First-principles data

formula & space group & system & method & remark & result \\
\hline
(11$\bar{2}$0) Cd$_2$HgZn$_2$S$_5$ surface & R3m & 8.1 Å film & DFT (PBE) & - & surface formation energy 0.26 J/m2 \\
Nb$_2$V$_2$CN$_3$ & Imm2 & Vac$_{N}$[0] (next to 3 Nb and 3 V), 32-atom cell, from the pure elements & DFT (PBEsol) & - & E$_{form}$ 3.48 eV \\
Ga5Al3Se8 & P3m1 & Cd substituting for Al (site 2 of 3), 8.33% Cd & PBE+D3(BJ) & doubtful: the moment doesn't fit the electron count, so bands are partly filled on this k-mesh & total spin moment per cell 0.556 μ_B; largest local magnetic moment (spin contribution) 0.030 μ_B \\
CaMgF$_4$ & Cmmm & - & LAK & - & theoretical band gap 7.17 eV \\
(110) Mg$_2$CdO$_3$ surface & I4/mmm & 8.9 Å film & PBE0@PBE & - & theoretical band gap 3.61 eV \\
MgCd$_3$ & - & (0001) slab, about 10 Å thick & DFT (PBE) & - & theoretical band gap 0.00 eV \\
Na$_2$NBr & P$\bar{6}$m2 & O$_{N}$, 1 in 8 & DFT (PBEsol) & - & average DOS within approximately ±0.4 eV of the Fermi level 0.323 states/eV per atom \\
BiSbSTe$_2$ & R3m & free-standing 2D crystal, 1 layer & PBE+D3(BJ) & doubtful & E$_{vac}$ − E$_{VBM}$ 5.09 eV \\
(11$\bar{2}$0) AgHF$_2$ surface & R$\bar{3}$m & 9.3 Å film & HSE03 & - & E$_{vac}$ − E$_{VBM}$ 7.00 eV \\
GeSi$_9$ & Cm & V$_{Si}$[0] (site 7 of 9), 30-atom cell & r2SCAN+rVV10 & doubtful: the moment doesn't fit the electron count, so bands are partly filled on this k-mesh & total spin moment per cell 1.705 μ_B; largest local magnetic moment (spin contribution) 0.169 μ_B \\
(001) WMo$_2$Si$_6$ surface & Immm & 9.6 Å film & DFT (PBEsol) & - & workfunction 4.85 eV \\
CaNi2Ge2 & I4/mmm & (100) surface, 6.1 Å film & DFT (PBE) & doubtful: it includes the strain energy of another functional's geometry & surface formation energy 1.33 J/m2 \\
WGeSi & C2/m & Sb$_{Ge}$, 1 in 12 & DFT (r2SCAN) & - & a 8.666 Å; b-axis length 3.279 Å; c 6.593 Å; average distance from the impurity site to the 10 nearest atoms 2.753 Å; per-atom volume change ΔV/V$_0$ 1.468 % \\
GaAl$_3$As$_4$ & Pm & V$_{As}$[0] (site 7 of 8), 32-atom cell, from the pure elements & DFT (PBE) & - & E$_{form}$ 3.77 eV \\
ScInGaAlN$_4$ & P2/m & - & MACE-MPA-0 (machine-learned potential) & - & volume per atom 10.7 Å³ per atom \\
KO3Br & R3m & neutral Br interstitial, 45-atom cell, from the pure elements & DFT (LDA) & doubtful: it includes the strain energy of another functional's geometry & E$_{form}$ 0.61 eV \\